Simulation summary

Calculations on ligand loss from Al(CH3CH(CH2)CH3)2Cl* to give Al(CH3CH(CH2)CH3)Cl* and CH3CH(CH2)CH3* on aluminum/iridium-terminated IrAl(110) with rev-vdW-DF2 yield a length of the breaking Al-C bond in the transition state of 2.78 angstrom, a rigid-slab imaginary frequency at the first-order saddle point, given as a positive number of 107 cm-1, a net Bader charge on the adsorbate in the activated complex of 0.05 e and a ΔZPE‡ (forward) of 0.03 eV.
Calculations on an Au_In center in cubic indium oxide (charge 0, on the In site with 6 O at 2.13 to 2.23 Å, atom: O with 1 Au at 1.99 Å and 3 In at 2.22 to 2.25 Å, 2.0 Å from the defect) with PBEsol ΔSCF on r2SCAN geometries (remark: such values missed their lab check) yield an O 1s binding energy shift with respect to the pristine bulk of 0.61 eV.
Calculations on a Ga atom (neighbours O at 1.86, 1.87 and 1.93 Å; nearest metal Zn at 3.03 Å; 1.75 Å from the defect) with the most spin in its sphere at an O vacancy (charge +1; the missing O was bonded to 2 Ga and 1 Zn; nearest metals Ga at 1.7 Å, Zn at 2.6 Å, Zn at 3.1 Å, Ga at 3.2 Å and Zn at 3.5 Å) in amorphous phase of In-Ga-Zn-O with 1:3:6 cation stoichiometry with HSE06 on r2SCAN geometries (remark: not checked against measurements; a learned potential made the glass; this method's Ga and In couplings were 30 to 70% too small in two measured radicals; the isotropic part lacks core polarization; this form is never the stable one in HSE06) yield a ⁶⁹Ga Fermi-contact hyperfine constant of 3423 MHz, a ⁶⁹Ga hyperfine tensor eigenvalue closest to zero of 3344 MHz, a principal ⁶⁹Ga HFCC (middle in magnitude) of 3345 MHz and a ⁶⁹Ga hyperfine coupling Azz (largest-magnitude principal value) of 3582 MHz.
Calculations on the reaction [C6H18NSi2]* + Ru(EtCp)2 → EtCp* + [C6H18NSi2]Ru(EtCp) (Ru(EtCp)2 = bis(ethylcyclopentadienyl)ruthenium) at a full inhibitor layer of hexamethyldisilazane (bound by SiMe3(NHSiMe3) → Si2C6H18N* + ½ H2; 1.7 per nm²) on bare TiN(100) surface (1.78 nm² cell) with r2SCAN+rVV10 (remark: not checked against measurements; from a constrained structure, not a true saddle; its electronic state is in doubt) yield an apparent barrier (transition state vs. separated reactants) of 5.38 eV and an activation energy Ea referenced to the adsorbed state of 6.42 eV.
Calculations on the TiCl4 adsorption complex on clean Ni(111) (coverage 1.20 per nm², intact) with vdW-DF2 (remark: the same calculation in r2SCAN+rVV10 missed its lab check; at best metastable, as a reacted form is lower in r2SCAN+rVV10) yield an E_slab+ads − E_slab − E_ads,free of -0.88 eV.
With r2SCAN+rVV10, we obtain for a fully strained (unrelaxed in-plane) epitaxial Os layer on Ag(110) (2 monolayers) a WF of 5.27 eV, a minimum first-layer–substrate Ag distance of 3.06 angstrom, an average Bader charge of the first-layer atoms of -0.07 e, an absolute Hirshfeld spin moment per atom of the top layer of 0.29 Bohr magnetons and an εd − EF (top layer) of -1.31 eV.
With ωB97M-V//ωB97X-D3(BJ), we obtain for the reactant complex of the gas-phase oxidative addition Rh(EtCp)(CO) + NH3 → RhH(EtCp)(NH2)(CO) (singlet) (remark: not checked against measurements) an enthalpy change from the free reactants at 298 K of -123.1 kJ mol⁻¹.
With r2SCAN+rVV10, we obtain for the band of the Ge-H stretch of GeH bonded to Ge and two Si (one mode per cell) at the reacting site before the step Si-H* + Hf(NMe2)4 → Si-Hf(NMe2)3* + HNMe2 on H-saturated Si0.5Ge0.5(100)-(2×1) with one H per dimerized surface atom (1.2 nm² cell) (remark: one random arrangement of the alloy) a harmonic frequency ω of 2067 cm-1, a Morse-estimated fundamental ν01 of 1986 cm-1 and a harmonic frequency ω of the deuterated analog (D for H) of 1471 cm-1.
With DFT-HSE06, we obtain for Pca2_1 ZrO2:(Al,Ge) with 6.25% Al and 3.12% Ge on the cation sublattice and 1.56% charge-compensating V_O on the O sublattice (stress-free, one quasi-random Zr29Al2GeO63 cell) (remark: the polar phase is strongly distorted) a mean static dielectric constant at fixed strain of 29.6, a clamped static relative permittivity along a (long axis) of 20.0, a κ along b (static, fixed strain) of 29.6 and an ε33^S (static, polar axis c) of 39.2.
With r2SCAN + T-matrix and Boltzmann transport, we obtain for an As_Sb center in zinc-blende aluminum antimonide (neutral, 1e20 defects/cm³) (remark: this method missed its lab check) an average rate of phonon scattering by defects at 0.5 THz of 0.013 ns⁻¹, an average rate of phonon scattering by defects at 1 THz of 0.26 ns⁻¹, an average rate of phonon scattering by defects at 1.5 THz of 2.6 ns⁻¹, an average rate of phonon scattering by defects at 2 THz of 15 ns⁻¹ and an average rate of phonon scattering by defects at 3 THz of 61 ns⁻¹.
Calculations on the reaction SiCl4(g) + H* → SiCl3* + HCl(g) (exchange with a surface group; the two bonds swap partners) at a surface Si atom on H-covered Si(111) (1.15 nm² cell) with rev-vdW-DF2//r2SCAN+rVV10 (remark: not checked against measurements) yield a ΔE_ads of the pre-reaction complex (negative when bound) of -0.31 eV, an energy of reaction ΔEr (reactants and products both separated) of 0.39 eV, an energy change on going from infinitely separated reactants to surface-bound products, before any desorb of 0.18 eV and an energy change on desorption of the product molecule (adsorbed → gas) of 0.21 eV.
With DFT-r2SCAN, we obtain for Ge-alloyed polar Pca2₁ ZrO2 with Ge on 9.38% of cation sites (stress-free, one quasi-random Zr29Ge3O64 cell, single domain, axis 1 the long one and 3 along the polarization as counted from fluorite) (remark: not checked against measurements; the polar phase is strongly distorted) a piezoelectric stress constant e33 of -2.18 C m⁻², a piezoelectric stress constant e31 of -2.28 C m⁻², a piezoelectric stress constant e32 of -2.41 C m⁻², a piezoelectric stress constant e15 of -0.49 C m⁻² and a piezoelectric stress constant e24 of 1.50 C m⁻².